Relaxed structures from a DFT study of a Si vacancy near the interface of Hf0.5Zr0.5O2/SiO2 on Si(001)

They can include metastable forms and reference structures, such as a clean host or a free molecule. Learned potentials proposed many of the starting structures, and made any amorphous part.

A periodic cell (H4Hf17O130Si121Zr16, charge -1, net moment 1 μB), relaxed in HSE06:
288
Lattice="10.8885 0 0 0 10.8885 0 1.0861 -0.355 38.0228" pbc="T T T"
O 2.942 8.347 0.021
O 2.829 2.759 0.162
O 8.286 8.143 0.219
Si 4.003 3.885 0.328
Si 9.433 9.292 0.305
Si 1.966 7.102 0.432
Si 1.574 1.762 0.462
Si 7.172 7.006 0.54
Si 4.06 9.448 0.501
Si 7.47 1.837 0.638
Si 9.133 3.617 0.686
Si 0.191 8.174 1.613
Si 2.799 0.117 1.712
Si 5.632 2.828 1.719
Si 8.448 0.041 1.751
Si 3 5.504 1.757
Si 5.594 8.223 1.785
Si 0.08 2.799 1.888
Si 8.258 5.43 1.873
Si 4.231 1.469 3.083
Si 1.533 4.2 3.113
Si 9.719 6.837 3.091
Si 1.504 9.554 3.053
Si 6.994 9.604 3.088
Si 9.755 1.323 3.217
Si 6.868 4.156 3.236
Si 4.311 6.834 3.184
Si 5.597 0.061 4.421
Si 0.225 -0.021 4.52
Si 8.316 2.738 4.462
Si 2.908 2.867 4.503
Si 0.19 5.521 4.486
Si 2.888 8.218 4.451
Si 8.297 8.189 4.469
Si 5.592 5.522 4.636
Si 1.571 1.418 5.804
Si 6.942 1.407 5.805
Si 9.691 4.125 5.798
Si 1.552 6.852 5.847
Si 9.682 9.538 5.805
Si 4.289 9.564 5.815
Si 4.182 4.269 6.014
Si 6.902 6.915 5.98
Si 2.928 0.05 7.14
Si 8.333 0.031 7.122
Si 11.067 2.747 7.142
Si 11.042 8.183 7.14
Si 5.597 2.773 7.167
Si 8.346 5.483 7.185
Si 5.429 8.211 7.412
Si 2.875 5.729 7.465
Si 1.67 9.414 8.425
Si 9.757 1.311 8.47
Si 4.31 1.368 8.53
Si 1.535 4.113 8.493
Si 7.016 4.06 8.513
Si 9.747 6.799 8.542
Si 7.02 9.557 8.486
Si 3.275 7.782 9.253
Si 2.944 2.769 9.823
Si 11.137 10.769 9.787
Si 5.702 0.005 9.865
Si 8.381 2.654 9.857
Si 5.675 5.389 9.899
Si 11.091 5.414 9.894
Si 8.365 8.171 9.854
Si 1.594 1.308 11.04
Si 1.754 6.797 11.002
Si 4.361 9.322 10.962
Si 9.703 4.037 11.195
Si 7.018 6.776 11.201
Si 9.757 9.484 11.229
Si 7.049 1.313 11.278
Si 4.338 4.05 11.264
Si 3.013 -0.081 12.256
Si 11.095 2.591 12.405
Si 11.224 8.098 12.448
Si 2.987 5.489 12.54
Si 5.698 2.668 12.642
Si 8.361 5.411 12.56
Si 5.688 8.143 12.561
Si 8.37 -0.093 12.659
Si 1.571 3.997 13.658
Si 1.708 9.542 13.687
Si 4.289 1.193 13.823
Si 9.808 6.775 13.849
Si 9.805 1.276 13.899
Si 7.025 4.071 14.007
Si 4.286 6.876 14.001
Si 7.03 9.423 14.094
Si 2.658 2.446 14.991
Si 10.967 5.127 15.011
Si 0.592 0.132 15.1
Si 8.752 2.927 15.158
Si 3.318 8.726 15.177
Si 5.131 10.341 15.181
Si 5.895 5.739 15.273
Si 8.302 7.804 15.396
O 1.585 1.347 15.55
O 9.865 4.047 15.636
O 7.135 6.709 15.708
H 0.852 5.748 16.11
O 3.094 3.239 16.356
O 8.213 2.167 16.511
O 11.252 10.213 16.518
H 5.395 -0.084 16.575
O 5.172 5.413 16.706
O 2.546 8.636 16.665
O 8.955 8.057 16.907
Si 1.334 9.343 17.495
Si 2.624 3.345 17.895
O 6.526 3.554 17.891
Si 7.903 2.714 17.994
O 1.112 3.97 18.047
O 10.083 5.91 17.993
Si 5.349 4.638 18.096
Si 9.832 7.501 18.158
O 11.269 8.237 18.195
O 9.266 3.472 18.485
O 2.671 1.885 18.563
O 3.861 4.172 18.574
Si 10.549 4.484 18.614
O 1.989 10.245 18.679
O 7.498 1.526 18.992
O 5.939 5.55 19.305
Si 2.07 0.743 19.508
O 9.069 7.757 19.608
O 11.453 1.232 19.901
O 6.656 10.112 20.002
O 10.756 4.712 20.2
Si 7.535 0.576 20.279
O 9.12 0.256 20.499
Si 6.381 5.204 20.82
O 2.931 0.6 20.869
Si 10.398 1.027 21.078
O 7.834 4.577 21.116
Si 9.23 8.001 21.206
Hf 6.01 8.814 21.314
O 5.294 4.176 21.483
O 6.358 6.679 21.516
O 10.392 8.96 21.614
O 7.067 1.245 21.666
O 3.277 5.785 21.722
Zr 9.75 4.486 21.809
O 10.05 2.418 21.911
O 4.164 8.262 21.942
O 7.877 8.569 22.014
O 9.353 6.601 22.075
O 2.861 3.176 22.203
Si 3.905 4.389 22.243
O 1.575 7.711 22.203
O 11.054 0.295 22.373
Si 3.041 7.209 22.428
O 5.465 10.259 22.62
Hf 3.129 1.07 22.774
O 11.292 4.805 23.183
Zr 0.708 9.247 23.157
Zr 7.598 6.645 23.343
O 2.607 9.996 23.311
Hf 6.59 0.878 23.558
O 4.88 1.927 23.596
O 1.599 1.848 23.76
O 3.856 4.609 23.9
O 6.477 5.037 23.878
Hf 10.446 1.575 23.974
O 8.419 1.999 24.04
O 8.865 4.896 23.971
O 3.36 7.224 24.098
O 5.894 7.625 24.095
Hf 1.854 3.852 24.225
Zr 4.458 9.22 24.17
O 11.477 7.855 24.719
O 10.64 -0.221 24.798
Zr 10.431 6.046 24.777
O 8.723 7.461 24.822
O 6.241 10.189 24.948
Hf 5.05 5.947 25.046
O 3.712 0.344 25.142
Zr 7.518 3.641 25.075
O 11.009 3.084 25.31
O 1.39 5.503 25.497
O 6.574 1.718 25.557
Zr 4.537 2.213 25.761
O 2.71 3.035 25.953
O 5.592 4.045 25.99
Hf 2.156 7.339 26.074
O 3.706 8.789 26.081
O 6.703 6.301 26.388
O 3.764 6.063 26.573
O 8.632 9.775 26.583
O 9.794 6.025 26.657
Zr 6.84 -0.223 26.816
Hf 8.312 7.6 26.835
Hf 10.543 10.468 26.848
O 1.472 0.802 26.938
O 1.278 9.146 26.94
O 7.99 3.774 26.976
Zr 3.032 10.491 26.977
O 9.945 1.492 27.135
Hf 0.935 2.74 27.222
O 4.714 0.927 27.404
O 6.528 8.841 27.637
Zr 6.503 4.951 27.958
O 1.901 6.899 28.113
O 9.97 7.942 28.103
O 7.273 1.175 28.237
O 10.393 3.95 28.268
O 2.249 3.788 28.399
Hf 8.879 2.535 28.469
O 4.916 3.702 28.533
Zr 3.362 5.496 28.574
O 8.032 6.2 28.607
Hf 9.964 5.892 28.826
O 5.21 6.438 28.922
O 10.619 10.353 28.939
O 2.777 9.728 28.965
Zr 11.712 8.539 29.065
Zr 5.606 1.916 29.279
O 0.911 1.893 29.45
O 7.3 3.492 29.489
Hf 5.777 8.368 29.474
O 5.407 10.503 29.717
O 3.736 1.534 29.97
O 11.07 6.961 30.199
O 9.252 1.891 30.349
Hf 2.352 2.991 30.296
O 2.894 5.121 30.455
O 7.378 8.25 30.474
Hf 3.613 10.395 30.606
Zr 10.881 0.51 30.672
O 9.554 4.682 30.836
O 4.428 8.515 30.988
O 0.891 9.384 30.979
O 5.843 2.538 31.342
Zr 7.92 3.278 31.503
O 1.966 0.882 31.689
O 1.059 3.713 31.75
Si 7.722 8.445 32.038
Si 10.584 4.527 32.061
O 3.506 3.409 32.153
O 7.083 4.972 32.191
O 9.182 7.883 32.28
Hf 11.169 7.894 32.251
O 9.886 0.151 32.388
O 2.408 7.242 32.352
O 7.484 9.99 32.422
Si 4.829 2.631 32.619
Zr 2.52 5.213 32.578
O 7.813 1.742 32.721
O 11.239 5.844 32.709
O 3.218 9.874 32.782
O 6.524 7.633 32.865
Si 8.416 0.287 33.043
O 4.261 1.149 32.983
Si 2.751 0.508 33.088
O 4.75 5.997 33.059
Hf 4.068 7.99 33.057
O 9.783 3.629 33.181
Si 6.395 5.985 33.212
O 5.419 3.348 33.956
O 11.174 8.747 34.036
O 1.925 0.816 34.403
O 2.454 5.277 34.526
O 7.197 5.88 34.622
O 8.255 0.118 34.661
Si 9.992 3.473 34.847
O 3.424 7.682 34.91
O 11.512 2.911 35.19
O 8.792 2.545 35.349
O 3.478 2.564 35.428
O 9.635 4.945 35.393
O 9.261 7.492 35.353
Si 5.102 2.83 35.493
Si 10.748 8.178 35.481
O 6.198 1.613 35.614
Si 1.955 1.971 35.559
Si 8.488 6.092 35.604
Si 2.458 6.529 35.56
Si 7.808 1.292 35.683
O 11.833 7.033 35.822
O 5.421 3.829 36.736
O 10.795 9.249 36.724
O 1.871 1.278 37.014
O 2.882 5.978 37.02
O 7.864 6.026 37.094
O 8.138 0.864 37.187
H 5.782 9.661 37.303
H 10.659 3.678 37.359

A periodic cell (H4Hf17O130Si121Zr16), relaxed in HSE06:
288
Lattice="10.8885 0 0 0 10.8885 0 1.0861 -0.355 38.0228" pbc="T T T"
O 3.003 8.268 0.055
O 2.846 2.715 0.202
Si 4.021 3.839 0.339
O 8.309 8.111 0.263
Si 9.454 9.261 0.313
Si 1.992 7.044 0.431
Si 1.586 1.72 0.467
Si 7.197 6.967 0.548
Si 4.095 9.397 0.511
Si 7.495 1.792 0.635
Si 9.163 3.57 0.691
Si 0.23 8.143 1.602
Si 2.819 0.069 1.706
Si 5.654 2.774 1.721
Si 8.465 0.003 1.772
Si 3.002 5.436 1.779
Si 5.624 8.18 1.807
Si 0.095 2.747 1.912
Si 8.296 5.388 1.87
Si 4.251 1.407 3.086
Si 9.782 6.792 3.069
Si 1.522 9.524 3.059
Si 7.013 9.564 3.117
Si 9.774 1.276 3.244
Si 1.552 4.118 3.163
Si 6.902 4.106 3.217
Si 4.313 6.792 3.178
Si 8.391 8.161 4.436
Si 5.596 0.018 4.457
Si 8.335 2.699 4.472
Si 0.22 5.482 4.51
Si 2.897 8.181 4.45
Si 2.913 2.737 4.552
Si 5.605 5.462 4.591
Si 0.256 10.827 4.551
Si 6.953 1.376 5.815
Si 9.728 4.068 5.807
Si 7.024 6.821 5.846
Si 9.732 9.505 5.844
Si 1.6 1.272 5.945
Si 1.566 6.849 5.869
Si 4.255 9.526 5.852
Si 4.218 4.176 5.964
Si 8.377 0.034 7.119
Si 0.229 2.739 7.182
Si 5.585 2.711 7.185
Si 8.337 5.402 7.165
Si 11.036 8.117 7.225
Si 5.684 8.224 7.199
Si 2.943 5.668 7.37
Si 2.884 10.705 7.389
Si 9.716 1.371 8.493
Si 6.955 4.069 8.516
Si 1.56 4.162 8.533
Si 9.657 6.759 8.531
Si 7.072 9.588 8.504
Si 4.275 1.329 8.561
Si 4.358 7.13 8.817
Si 1.467 9.197 8.832
Si 2.935 2.781 9.841
Si 10.996 -0.063 9.867
Si 5.7 0.003 9.87
Si 8.327 2.706 9.879
Si 5.662 5.482 9.9
Si 11.044 5.463 9.884
Si 8.347 8.171 9.888
Si 1.484 7.124 10.889
Si 4.407 9.219 10.863
Si 1.568 1.317 11.04
Si 9.694 4.058 11.207
Si 4.274 4.155 11.247
Si 6.975 1.381 11.287
Si 7.04 6.772 11.263
Si 9.615 9.569 11.301
Si 2.99 10.739 12.159
Si 11.093 2.625 12.412
Si 2.9 5.719 12.375
Si 11.053 8.197 12.535
Si 5.614 2.751 12.637
Si 8.359 5.41 12.605
Si 5.692 8.164 12.579
Si 8.255 -0.004 12.699
Si 1.541 4.154 13.563
Si 4.209 1.208 13.743
Si 1.667 9.595 13.673
Si 9.76 1.326 13.883
Si 9.724 6.817 13.917
Si 6.982 4.094 14.035
Si 4.222 6.93 13.967
Si 6.966 9.496 14.133
Si 2.613 2.553 14.911
Si 10.944 5.184 15.018
Si 0.563 0.214 15.072
Si 8.729 2.957 15.173
Si 3.265 8.772 15.165
Si 5.049 10.411 15.173
Si 5.814 5.768 15.267
O 1.484 1.505 15.448
Si 8.214 7.856 15.431
O 9.853 4.08 15.61
O 7.013 6.791 15.688
H 0.859 5.766 16.114
O 3.056 3.299 16.294
O 8.22 2.178 16.518
O 11.265 10.303 16.494
H 5.292 0.025 16.555
O 2.497 8.66 16.643
O 5.105 5.442 16.697
O 8.871 8.084 16.932
Si 1.301 9.391 17.483
O 6.521 3.6 17.822
Si 2.596 3.366 17.85
Si 7.887 2.748 17.995
O 1.092 4.004 18.018
O 10.069 5.947 17.974
Si 5.325 4.655 18.082
Si 9.788 7.531 18.164
O 11.208 8.297 18.151
O 2.632 1.886 18.475
O 9.25 3.512 18.468
O 3.845 4.158 18.545
Si 10.535 4.521 18.61
O 1.968 10.265 18.672
O 7.453 1.583 19.003
O 5.917 5.556 19.291
Si 2.061 0.777 19.484
O 9.045 7.775 19.615
O 11.452 1.273 19.89
O 6.652 10.139 19.993
O 10.748 4.748 20.189
Si 7.526 0.604 20.275
O 9.119 0.295 20.453
O 2.944 0.65 20.828
Si 6.377 5.226 20.81
Si 10.391 1.056 21.063
O 7.831 4.595 21.087
Si 9.218 8.024 21.215
Hf 6.006 8.841 21.313
O 5.292 4.198 21.475
O 6.363 6.703 21.498
O 10.388 8.98 21.601
O 7.077 1.257 21.672
O 3.274 5.806 21.711
Zr 9.741 4.508 21.808
O 10.04 2.444 21.896
O 4.163 8.28 21.931
O 7.87 8.6 22.021
O 9.342 6.622 22.075
O 2.863 3.197 22.189
Si 3.903 4.413 22.235
O 1.573 7.734 22.19
O 11.038 0.315 22.355
Si 3.038 7.23 22.42
O 5.452 10.284 22.616
Hf 3.134 1.094 22.747
Zr 0.707 9.267 23.147
O 11.288 4.818 23.174
Zr 7.588 6.666 23.347
O 2.604 10.027 23.289
Hf 6.589 0.89 23.564
O 4.874 1.938 23.596
O 1.6 1.862 23.739
O 3.85 4.631 23.891
O 6.472 5.053 23.872
Hf 10.445 1.59 23.965
O 8.419 2.014 24.039
O 8.861 4.909 23.959
O 3.354 7.245 24.09
O 5.887 7.64 24.092
Hf 1.853 3.865 24.216
Zr 4.448 9.242 24.171
O 11.476 7.87 24.709
O 10.647 -0.205 24.789
Zr 10.428 6.06 24.769
O 8.721 7.472 24.822
O 6.245 10.196 24.944
Hf 5.046 5.959 25.044
O 3.718 0.341 25.149
Zr 7.515 3.654 25.072
O 11.012 3.091 25.303
O 1.387 5.515 25.486
O 6.572 1.727 25.555
Zr 4.534 2.217 25.764
O 2.708 3.044 25.943
O 5.587 4.053 25.983
Hf 2.151 7.347 26.069
O 3.706 8.793 26.08
O 6.704 6.304 26.385
O 3.758 6.069 26.57
O 8.638 9.78 26.581
O 9.794 6.03 26.651
Zr 6.844 -0.224 26.814
Hf 8.313 7.604 26.836
Hf 10.549 10.476 26.841
O 1.479 0.808 26.939
O 1.278 9.149 26.94
O 7.989 3.775 26.974
Zr 3.036 10.492 26.983
O 9.952 1.5 27.134
Hf 0.936 2.746 27.213
O 4.716 0.931 27.408
O 6.539 8.839 27.638
Zr 6.502 4.952 27.954
O 1.893 6.896 28.111
O 9.968 7.939 28.108
O 7.277 1.174 28.233
O 10.395 3.951 28.268
O 2.253 3.785 28.398
Hf 8.881 2.536 28.467
O 4.918 3.697 28.529
Zr 3.358 5.499 28.569
O 8.033 6.196 28.606
Hf 9.966 5.893 28.822
O 5.207 6.436 28.918
O 10.623 10.354 28.935
O 2.778 9.72 28.97
Zr 11.711 8.539 29.063
Zr 5.609 1.914 29.274
O 0.915 1.893 29.459
O 7.3 3.488 29.491
Hf 5.785 8.362 29.475
O 5.409 10.491 29.713
O 3.743 1.527 29.977
O 11.068 6.959 30.204
O 9.25 1.885 30.349
Hf 2.36 2.986 30.293
O 2.9 5.118 30.455
O 7.383 8.235 30.482
Hf 3.619 10.385 30.607
Zr 10.885 0.507 30.669
O 9.557 4.667 30.85
O 4.44 8.507 30.997
O 0.893 9.38 30.98
O 5.852 2.525 31.349
Zr 7.924 3.268 31.5
O 1.973 0.871 31.697
O 1.071 3.707 31.755
Si 7.727 8.44 32.044
Si 10.593 4.516 32.069
O 3.518 3.405 32.158
O 7.094 4.959 32.206
Hf 11.172 7.885 32.246
O 9.187 7.882 32.297
O 9.894 0.142 32.39
O 2.417 7.236 32.359
O 7.486 9.986 32.423
Si 4.837 2.621 32.623
Zr 2.528 5.206 32.571
O 7.826 1.74 32.737
O 11.246 5.837 32.714
O 3.228 9.864 32.791
O 6.534 7.626 32.879
Si 8.425 0.28 33.04
O 4.266 1.144 32.999
Si 2.758 0.497 33.091
O 4.761 5.988 33.069
Hf 4.078 7.981 33.058
O 9.807 3.616 33.2
Si 6.406 5.977 33.22
O 5.427 3.329 33.97
O 11.19 8.722 34.048
O 1.938 0.8 34.415
O 2.458 5.258 34.528
O 7.209 5.867 34.635
O 8.271 0.099 34.662
Si 10.01 3.455 34.856
O 3.439 7.664 34.924
O 11.529 2.894 35.218
O 8.817 2.522 35.375
O 9.649 4.921 35.42
O 9.278 7.47 35.381
O 3.496 2.537 35.463
Si 5.118 2.805 35.499
Si 10.767 8.154 35.488
O 6.22 1.595 35.635
Si 1.969 1.95 35.569
Si 8.501 6.07 35.61
Si 2.474 6.506 35.558
Si 7.831 1.268 35.684
O 11.855 7.018 35.855
O 10.804 9.225 36.741
O 5.434 3.795 36.759
O 1.881 1.252 37.03
O 2.902 5.938 37.021
O 7.877 6.003 37.108
O 8.163 0.822 37.191
H 5.816 9.61 37.315
H 10.716 3.63 37.376
